the gas-phase ion-pair formation e⁻ + SiH2(NsBu2) → SiH2⁻ + NsBu2⁺ (rearranged) + e⁻ by PBE0-D3(BJ)//ωB97X-D3(BJ) (remark: not checked against measurements) → thermochemical onset at 0 K 6.27 eV
gas-phase dissociative ionization e⁻ + AlCl2(OiPr) → AlCl(OiPr) + Cl⁺ + 2 e⁻ by PBE0-D3(BJ)//ωB97X-D3(BJ) (remark: not checked against measurements) → thermochemical onset at 0 K 17.87 eV
gas-phase dissociative ionization e⁻ + CH2NHMe → MeN=CH2 + H⁺ + 2 e⁻, parent molecule: methylaminomethyl radical by B2GP-PLYP-D3(BJ)//ωB97X-D3(BJ) (remark: not checked against measurements) → thermochemical onset at 0 K 15.04 eV
the gas-phase dissociative ionization e⁻ + Ni(CNMe) → Ni + CNMe⁺ + 2 e⁻, CNMe: methyl isocyanide by ωB97M-V//ωB97X-D3(BJ) (remark: not checked against measurements; unsure, as CCSD(T) disagrees; the double hybrid and the other functionals disagree) → thermochemical onset at 0 K 12.67 eV
the gas-phase dissociative ionization e⁻ + VO(OiPr) → VO⁺ + OiPr + 2 e⁻ by r2SCAN-D4//ωB97X-D3(BJ) (remark: not checked against measurements) → thermochemical onset at 0 K 11.38 eV
the gas-phase dissociative electron attachment e⁻ + WF2(OH) → WF2⁻ + OH by B2GP-PLYP-D3(BJ)//ωB97X-D3(BJ) (remark: not checked against measurements; a ground state's spin is unsure) → thermochemical onset at 0 K 3.36 eV
the gas-phase ion-pair formation e⁻ + PCl2(SH) → PCl2⁺ + SH⁻ + e⁻ by PBE0-D3(BJ)//ωB97X-D3(BJ) (remark: not checked against measurements) → thermochemical onset at 0 K 9.12 eV
gas-phase ion-pair formation e⁻ + InMe2(NMe2) → InMe(NMe2)⁺ + CH3⁻ + e⁻ by B2GP-PLYP-D3(BJ)//ωB97X-D3(BJ) (remark: not checked against measurements) → thermochemical onset at 0 K 8.77 eV
dissociative ionization of gas-phase Zr(O)H2 by electron impact to give ZrH2⁺ + O + 2e⁻ by CCSD(T)//ωB97X-D3(BJ) (remark: not checked against measurements; some of this molecule's thresholds have a large triples correction) → thermochemical onset at 0 K 15.06 eV
gas-phase ion-pair formation e⁻ + SbH2(NHMe) → SbH2⁻ + NHMe⁺ (rearranged) + e⁻ by CCSD(T)//ωB97X-D3(BJ) (remark: not checked against measurements) → thermochemical onset at 0 K 6.95 eV
loss of O⁻ from MnOF2 on gas-phase electron attachment to leave neutral MnF2 by r2SCAN-D4//ωB97X-D3(BJ) (remark: not checked against measurements; the double hybrid and the other functionals disagree) → thermochemical onset at 0 K 2.03 eV
the gas-phase dissociative ionization e⁻ + Mo(NtBu)Br2 → MoBr2 + NtBu⁺ (rearranged) + 2 e⁻ by PBE0-D3(BJ)//ωB97X-D3(BJ) (remark: not checked against measurements) → thermochemical onset at 0 K 10.71 eV
loss of F⁻ from GeF4(OH2) on gas-phase electron attachment to leave neutral GeF3(OH2) by B2GP-PLYP-D3(BJ)//ωB97X-D3(BJ) (remark: not checked against measurements) → thermochemical onset at 0 K 1.86 eV
YCl(NCO) + Cl⁺ + 2e⁻ channel in the electron ionization of gas-phase YCl2(NCO) by CCSD(T)//ωB97X-D3(BJ) (remark: not checked against measurements) → thermochemical onset at 0 K 18.21 eV
gas-phase ion-pair formation e⁻ + SiH2F(NsBu2) → SiH2(NsBu2)⁺ + F⁻ + e⁻ by r2SCAN-D4//ωB97X-D3(BJ) (remark: not checked against measurements) → thermochemical onset at 0 K 9.24 eV
dissociative attachment process e + V(O)H → O + VH⁻ in the gas phase by CCSD(T)//ωB97X-D3(BJ) (remark: not checked against measurements; some of this molecule's thresholds have a large triples correction) → thermochemical onset at 0 K 5.96 eV
gas-phase dissociative electron attachment e⁻ + MoCp2Me2 → MoCpMe2⁻ + Cp by r2SCAN-D4//ωB97X-D3(BJ) (remark: not checked against measurements; a ground state's spin is unsure) → thermochemical onset at 0 K 2.76 eV
gas-phase dissociative electron attachment e⁻ + Rh(NMe2) → Rh + NMe2⁻ by B2GP-PLYP-D3(BJ)//ωB97X-D3(BJ) (remark: not checked against measurements; a ground state's spin is unsure; an atom's spin-orbit lowering may be too small) → thermochemical onset at 0 K 1.74 eV
dissociative ionization of gas-phase RuF3 by electron impact to give RuF2⁺ + F + 2e⁻ by r2SCAN-D4//ωB97X-D3(BJ) (remark: not checked against measurements) → thermochemical onset at 0 K 13.70 eV
loss of Cl⁻ from BClI2 on gas-phase electron attachment to leave neutral BI2 by r2SCAN-D4//ωB97X-D3(BJ) (remark: not checked against measurements) → thermochemical onset at 0 K 1.23 eV
gas-phase dissociative ionization e⁻ + GeH2MeCl → GeHMeCl⁺ + H + 2 e⁻ by B2GP-PLYP-D3(BJ)//ωB97X-D3(BJ) (remark: not checked against measurements) → thermochemical onset at 0 K 10.83 eV
gas-phase dissociative ionization e⁻ + GeMe3(acac) → GeMe2(acac)⁺ + CH3 + 2 e⁻, acac: acetylacetonato by B2GP-PLYP-D3(BJ)//ωB97X-D3(BJ) (remark: not checked against measurements) → thermochemical onset at 0 K 7.49 eV
electron-impact fragmentation of IrCl(PF3)2 gas into the anion IrCl(PF3)⁻ and the cation PF3⁺ by r2SCAN-D4//ωB97X-D3(BJ) (remark: not checked against measurements; includes a large, rough spin-orbit shift) → thermochemical onset at 0 K 10.54 eV
Sb⁺ + CF3 + 2e⁻ product channel in the electron ionization of gas-phase Sb(CF3) by r2SCAN-D4//ωB97X-D3(BJ) (remark: not checked against measurements; an atom's spin-orbit lowering may be too small) → thermochemical onset at 0 K 10.83 eV